At the LDA level, tetragonal AgPb in P4/mmm (1/1 SL) shows a ρ0 × λ (∥ c) of 10.22 10⁻¹⁶ Ω m².